monoclinic Sc3MoN4 [P2/c, No. 13], neutral scandium monovacancy (V_Sc) (site 2 of 3), 32-atom cell, chemical potentials of the pure elements
functional: r²SCAN+SOC
remark: doubtful: it includes the strain energy of another functional's geometry
formation energy E_f: 5.4 eV

orthorhombic ordered In0.5Ga0.5As [Pmm2, No. 25], bismuth substitutional on arsenic (Bi_As) (next to 3 Ga and 1 In), 1-in-12 replacement
functional: r²SCAN-L
remark: doubtful: it includes the strain energy of another functional's geometry
substitution energy E_sub: 1.0 eV

monoclinic Sn4S5SeTe2 [Pm, No. 6], bromine substitutional on sulfur (Br_S) (site 5 of 5), 1-in-10 replacement
functional: rVV10
density of states within about 0.4 eV of the Fermi energy: 0.362 states/eV per atom

Pd3AuSn2Sb6 [R-3]
functional: PET-OMAD-S (machine-learned potential)
ΔH_f: -0.3 eV per atom